- Y3Pd2In3 (P-62m, #189), ε_biax = -1.6% in the (0001) plane: r2SCAN meta-GGA (remark: doubtful) strain energy 4.699 meV atom⁻¹